DFT results

Formula & Symmetry & System & Theory & Remark & Result \\
\hline
ZrIrCo$_{4}$ & F$\bar{4}$3m & neutral point defect $\mathrm{Co_{Ir}}$, pure-element reservoirs, 24-atom supercell & TM & - & defect formation enthalpy ΔH$_{f}$ 0.8 eV \\
Fe$_{3}$Mo$_{3}$Co & I4mm & - & EAM (force field) & - & enthalpy of mixing ΔH$_{mix}$ from the I4/mmm end members Fe$_{6}$Co and Mo$_{6}$Co -61.41 meV per atom \\
SrMnSi & - & (100) slab, thickness t ≈ 10 Å (ordered-cell indices), Ca substitution at the outermost Sr sites & DFT-PBEsol & - & total magnetic moment per atom 0.8 μB per atom \\
AgAuCuSn & P2$_{1}$/m & - & BLYP & - & DOS near E$_{F}$ (about ±0.2 eV) 0.298 states/eV per atom \\
Ti$_{2}$V$_{2}$C$_{3}$ & C2/m & (001) face, film 4.9 angstroms in thickness & DFT-HSE06 & - & calculated E$_{g}$ 0.0 eV \\
GaAl$_{5}$N$_{5}$P & R3 & point defect $\mathrm{Ge_{Al}}$ (site 1 of 3), substitution level 1/10 & rMS-RPBEl & doubtful: it includes the strain energy of another functional's geometry & energy of substitution 3.7 eV \\
vacancy-ordered double perovskite Cs$_{2}$TeCl$_{6}$ & - & - & DFT-HSE06 & - & formation enthalpy -1.4 eV per atom \\
MgTaNi$_{2}$ & P4/mmm & (110) face, film 4.3 angstroms in thickness & r2SCAN+rVV10 & - & DOS near E$_{F}$ (about ±0.2 eV) 0.762 states/eV per atom \\